Calculated properties

Within TASK on r2SCAN+rVV10 geometries, 2H-WSe2 (P63/mmc) with N on 6.25% of the Se sites (2.0×10²¹ cm⁻³) (bulk layered crystal, periodic array of neutral dopants, at the undoped r2SCAN+rVV10 lattice, no spin-orbit coupling) (remark: not checked against measurements; its carriers are neither clearly free nor bound) is found to have a shift on doping of the lowest level into which the conduction band edge splits of 0.087 eV, a spectral weight of the lowest level into which the conduction band edge splits of 44 %, a shift on doping of the second-lowest level into which the conduction band edge splits of 0.240 eV, a spectral weight of the second-lowest level into which the conduction band edge splits of 20 %, a shift on doping of the third-lowest level into which the conduction band edge splits of 0.351 eV and a spectral weight of the third-lowest level into which the conduction band edge splits of 15 %.

Within TASK on r2SCAN geometries, β-Ga<sub>2</sub>O<sub>3</sub> (C2/m) with 4.17% Sb occupancy of the Ga sublattice (N_Sb = 1.6×10²¹ cm⁻³) (ordered neutral dopants, site CN = 6 (O neighbors), undoped-host lattice (r2SCAN), site sym. m, w/o SOC) (remark: not checked against measurements; another form is close in energy, and other methods may prefer it; the conduction band edge is ill-defined) is found to have a shift on doping of the lowest level into which the conduction band edge splits of -1.673 eV, a spectral weight of the lowest level into which the conduction band edge splits of 32 %, a shift on doping of the second-lowest level into which the conduction band edge splits of 0.469 eV and a spectral weight of the second-lowest level into which the conduction band edge splits of 66 %.